{"formula": "HfNi2Ru4Zn", "sg": "Amm2, no. 38", "xc": "r2SCAN meta-GGA", "Ru–neighbour distance averaged over the 12 closest atoms [angstrom]": 2.683}